At the DFT-r2SCAN level, SrCuSb (11-20) in P6$_3$/mmc, no. 194 (4.5 Å thick film) shows an E$_{vac}$ − E$_{VBM}$ of 3.94 eV.
According to DFT-r2SCAN, FrInO$_2$ (110) in I-42d, no. 122 (11.2 Å thick film) has an E$_{vac}$ − E$_{VBM}$ of 4.61 eV.
At the DFT-HSE06 level, the (010) surface of Li2ZrO3 in Cmmm (19.0 Å film) shows an E$_{vac}$ − E$_{VBM}$ of 6.96 eV.
According to DFT-r2SCAN, an ultrathin sheet of GeRhTe$_3$ in R-3, no. 148 (1L) has an E$_{vac}$ − E$_{VBM}$ of 4.99 eV.
At the r2SCAN+rVV10 level, an ultrathin sheet of Pb$_2$CdO$_2$I$_2$ shows an E$_{vac}$ − E$_{VBM}$ of 5.89 eV.
At the PBEsol+D3(BJ) level, Cs$_2$Se (010) in Fdd2, no. 43 (4.8 Å thick film) shows an E$_{vac}$ − E$_{VBM}$ of 2.59 eV.
According to HSE06+D3(BJ), a sheet of AsP3 in Cm (3 layers) (remark: doubtful) has an E$_{vac}$ − E$_{VBM}$ of 5.96 eV.
At the SOGGA level, InGa$_3$PAs$_3$ (11-20) in R3m, no. 160 (6.1 Å thick film) shows an E$_{vac}$ − E$_{VBM}$ of 5.05 eV.
At the DFT (LDA) level, an ultrathin sheet of MgSn$_7$O$_8$ in Amm2, no. 38 (2 ML) (remark: doubtful) shows an E$_{vac}$ − E$_{VBM}$ of 4.46 eV.
At the DFT-PBEsol level, a slab model of the (11-20) surface of Rb$_2$YScS$_4$ (approximately 8 Å thick, with K on the outermost Rb sites) shows an E$_{vac}$ − E$_{VBM}$ of 4.62 eV.
At the optPBE-vdW level, In$_2$Al$_2$AsSb$_3$ (010) in P1, no. 1 (11.0 Å thick film) shows an E$_{vac}$ − E$_{VBM}$ of 4.91 eV.
At the DFT-r2SCAN level, MgCd$_4$O$_5$ (100) in I-4, no. 82 (15.7 Å thick film) shows an E$_{vac}$ − E$_{VBM}$ of 5.80 eV.
According to DFT-HSE06, SrHOI (11-20) in P6$_3$mc, no. 186 (10.5 Å thick film) has an E$_{vac}$ − E$_{VBM}$ of 6.41 eV.
According to HISS, the (110) surface of CaPtAs in Pmc21 (3.9 Å film) has an E$_{vac}$ − E$_{VBM}$ of 2.99 eV.
At the DFT-PBEsol level, the (100) surface of CsGaBr4 in Pnma (12.2 Å film) shows an E$_{vac}$ − E$_{VBM}$ of 6.72 eV.
According to r2SCAN+SOC, the (11-20) surface of Ga3Al2N3P2 in R3m (5.1 Å film) has an E$_{vac}$ − E$_{VBM}$ of 5.30 eV.
According to DFT-HSE06, CaSn$_2$Te$_3$ (10-10) in P-3m1, no. 164 (7.7 Å thick film) has an E$_{vac}$ − E$_{VBM}$ of 5.04 eV.
At the HSE12s level, NaSnF$_2$Br (010) in P2$_1$/m, no. 11 (6.1 Å thick film) shows an E$_{vac}$ − E$_{VBM}$ of 6.16 eV.
According to sX-LDA, the (11-20) surface of SrCaNF in R3m (10.8 Å film) has an E$_{vac}$ − E$_{VBM}$ of 3.03 eV.
According to mTASK, Mg$_6$Bi$_2$N (111) in Fm-3m, no. 225 (10.4 Å thick film) has an E$_{vac}$ − E$_{VBM}$ of 3.07 eV.
According to HSE12, CaBiS$_2$Br (010) in C2/m, no. 12 (4.0 Å thick film) has an E$_{vac}$ − E$_{VBM}$ of 7.03 eV.
According to DFT-PBEsol, MgTl$_2$SiTe$_4$ (100) in I-42m, no. 121 (4.2 Å thick film) has an E$_{vac}$ − E$_{VBM}$ of 5.27 eV.
According to DFT-r2SCAN, Rb$_2$Sb$_2$Al$_2$O$_7$ (10-10) in P-3m1, no. 164 (14.8 Å thick film) has an E$_{vac}$ − E$_{VBM}$ of 4.10 eV.
At the DFT-HSE06 level, LuHOSe (100) in P2$_1$/m, no. 11 (15.2 Å thick film) shows an E$_{vac}$ − E$_{VBM}$ of 5.66 eV.
According to HLE17, LaSbP$_2$ (010) in Cm, no. 8 (4.0 Å thick film) has an E$_{vac}$ − E$_{VBM}$ of 6.44 eV.
At the DFT (LDA) level, MgCuP (001) in P4/nmm, no. 129 (12.2 Å thick film) shows an E$_{vac}$ − E$_{VBM}$ of 3.30 eV.
At the r2SCAN+D3(BJ) level, a sheet of Pt3SeS5 in Cm (1 layer) (remark: doubtful) shows an E$_{vac}$ − E$_{VBM}$ of 6.33 eV.
At the HSE06+D3 level, a sheet of Sb2SeTe2 in P-1 (2 layers) shows an E$_{vac}$ − E$_{VBM}$ of 5.12 eV.
At the HSE12 level, a slab model of the (110) surface of CsH$_2$N (around 10 Å in thickness, indices relative to the ordered structure's axes) shows an E$_{vac}$ − E$_{VBM}$ of 3.79 eV.
At the WC level, Y$_2$ScAlO$_6$ (010) in P2$_1$/c, no. 14 (5.5 Å thick film) shows an E$_{vac}$ − E$_{VBM}$ of 5.63 eV.
According to HISS, BaMgH$_4$ (110) in Cmcm, no. 63 (11.8 Å thick film) has an E$_{vac}$ − E$_{VBM}$ of 4.15 eV.
At the r2SCAN+rVV10 level, an ultrathin sheet of HgI$_2$ shows an E$_{vac}$ − E$_{VBM}$ of 6.66 eV.